First-principles data

Task: estimate the CCSD(T)//ωB97X-D3(BJ) result for gaseous TeF3 (name: tellurium trifluoride) (remark: not checked against measurements).
Answer: vertical ionization energy 10.57 eV, adiabatic ionization energy 8.31 eV, vertical electron affinity 2.72 eV and anion vertical detachment energy 3.26 eV

Q: What does r2SCAN-D4//ωB97X-D3(BJ) give for gaseous PdCp(OH) (name: (cyclopentadienyl)(hydroxo)palladium) (remark: not checked against measurements; a ground state's spin is unsure)?
A: The vertical ionization energy is 7.46 eV, the adiabatic ionization energy is 7.22 eV, the vertical electron affinity is 1.10 eV and the adiabatic electron affinity is 1.70 eV.

Task: estimate the ωB97M-V//ωB97X-D3(BJ) result for gaseous ScO(OH) (name: hydroxooxoscandium) (remark: not checked against measurements).
Answer: vertical ionization energy 9.50 eV, adiabatic ionization energy 8.73 eV, vertical electron affinity 0.78 eV, adiabatic electron affinity 0.88 eV and anion vertical detachment energy 0.95 eV

Q: What does ωB97M-V//ωB97X-D3(BJ) give for gaseous [AlI3]2 (name: aluminium triiodide dimer)?
A: The vertical ionization energy is 9.27 eV.

Task: estimate the B2GP-PLYP-D3(BJ)//ωB97X-D3(BJ) result for gaseous CoF(CO) (name: carbonylfluorocobalt) (remark: not checked against measurements).
Answer: vertical ionization energy 9.79 eV, adiabatic ionization energy 9.23 eV and adiabatic electron affinity 0.83 eV

Q: What does B2GP-PLYP-D3(BJ)//ωB97X-D3(BJ) give for gaseous WHF3 (name: trifluorohydridotungsten) (remark: not checked against measurements)?
A: The vertical ionization energy is 9.00 eV, the adiabatic ionization energy is 8.59 eV and the vertical electron affinity is 0.20 eV.

Q: What does ωB97M-V//ωB97X-D3(BJ) give for gaseous Rh(CO)(NH3) (name: ammine(carbonyl)rhodium) (remark: not checked against measurements)?
A: The vertical ionization energy is 6.94 eV.

Q: What does B2GP-PLYP-D3(BJ)//ωB97X-D3(BJ) give for gaseous SiMe(OH)2 (name: dihydroxo(methyl)silicon) (remark: not checked against measurements)?
A: The vertical ionization energy is 7.66 eV, the adiabatic ionization energy is 6.28 eV, the vertical electron affinity is 0.40 eV, the adiabatic electron affinity is 0.97 eV and the anion vertical detachment energy is 1.58 eV.

Task: estimate the B2GP-PLYP-D3(BJ)//ωB97X-D3(BJ) result for gaseous WMe4 (name: tetramethyltungsten) (remark: not checked against measurements).
Answer: vertical ionization energy 6.80 eV, adiabatic ionization energy 6.54 eV, adiabatic electron affinity 0.13 eV and anion vertical detachment energy 0.75 eV

Q: What does PBE0-D3(BJ)//ωB97X-D3(BJ) give for gaseous Ta(OH)2 (name: dihydroxotantalum) (remark: not checked against measurements; a ground state's spin is unsure)?
A: The vertical ionization energy is 7.09 eV, the adiabatic ionization energy is 6.86 eV, the vertical electron affinity is 0.33 eV and the adiabatic electron affinity is 0.44 eV.

Q: What does B2GP-PLYP-D3(BJ)//ωB97X-D3(BJ) give for gaseous MoOCl(OH) (name: chloro(hydroxo)oxomolybdenum) (remark: not checked against measurements)?
A: The vertical ionization energy is 8.75 eV, the adiabatic ionization energy is 8.45 eV, the vertical electron affinity is 1.39 eV, the adiabatic electron affinity is 1.62 eV and the anion vertical detachment energy is 1.76 eV.

Task: estimate the CCSD(T)//ωB97X-D3(BJ) result for gaseous BMe3(PH3) (name: trimethyl(phosphine)boron) (remark: not checked against measurements).
Answer: vertical ionization energy 10.01 eV and adiabatic ionization energy 8.77 eV

Q: What does r2SCAN-D4//ωB97X-D3(BJ) give for gaseous AlO(OH) (name: hydroxooxoaluminium) (remark: not checked against measurements)?
A: The vertical ionization energy is 9.92 eV, the adiabatic ionization energy is 9.64 eV, the vertical electron affinity is 0.88 eV, the adiabatic electron affinity is 1.37 eV and the anion vertical detachment energy is 2.18 eV.

Task: estimate the ωB97M-V//ωB97X-D3(BJ) result for gaseous SnMe2F2 (name: difluorodimethyltin) (remark: not checked against measurements).
Answer: vertical ionization energy 10.98 eV, adiabatic ionization energy 10.15 eV, adiabatic electron affinity 0.59 eV and anion vertical detachment energy 2.47 eV

Q: What does ωB97M-V//ωB97X-D3(BJ) give for gaseous GaHFCl (name: chlorofluorohydridogallium)?
A: The vertical ionization energy is 12.02 eV.

Task: estimate the ωB97M-V//ωB97X-D3(BJ) result for gaseous BMe3(NH3) (name: amminetrimethylboron) (remark: not checked against measurements).
Answer: vertical ionization energy 9.59 eV and adiabatic ionization energy 8.43 eV